Crystal & System & Method & Result \\
\hline
second intermediate in Ta–O bond cleavage of TaO(OH)$_{2}$-OTaO(OH)$_{2}$ (Ta$_{2}$O$_{5}$ cluster model) by HF in water & 6 further explicit waters, etchant at 1 mol/L, a path on which the metal first binds the new group; at this point: with the bond whole and a new group other than water on the metal & B3LYP-D4/C-PCM & Ta-O distance (bond to the leaving group) 2.140 Å; Ta-F distance (new bond) 2.001 Å; angle between the new bond and the bond to the leaving group 81 degrees \\
protolytic elimination of CH$_{3}$OH from Ta(CH$_{3}$O)$_{2}$(OH)$_{3}$ + H$_{2}$O to form Ta(CH$_{3}$O)(OH)$_{4}$ in the gas phase & - & ωB97X-D3(BJ) & Ta-O distance (new bond in the first product) 1.92 Å; Ta-O Mayer bond order (new bond in the first product) 1.12; Hirshfeld charge on the Ta in the first product 0.87 e; H-O distance (new bond in the second product) 0.96 Å; H-O Mayer bond order (new bond in the second product) 0.98 \\